DFT results

formula; symmetry; case; functional; remark; result
InGa2Al3N6; P3m1, trigonal; [1-100]–[0001] shear strain: +1.12%; GGA-PBEsol; -; "orientationally averaged effective hole mass (harmonic average) 0.667 mₑ; elastic strain energy 0.372 meV/atom; τ_shear 0.924 GPa"
GeSi13; R3m; +2% biaxial strain in the (0001) plane, other dimensions held; GGA-PBE; -; "orientationally averaged effective hole mass (harmonic average) 0.213 mₑ; elastic strain energy 11.03 meV/atom; ⟨σ∥⟩ (tension positive) 4.106 GPa"
PZO; Amm2, orthorhombic; under uniaxial strain of -2% in the [010] direction; r2SCAN meta-GGA; -; "orientationally averaged effective hole mass (harmonic average) 0.619 mₑ; elastic strain energy 3.621 meV/atom; stress along the uniaxial loading direction (positive for tension) -3.793 GPa"
ScGaO3; R32; -; GGA-PBE; doubtful; orientationally averaged effective hole mass (harmonic average) 1.447 mₑ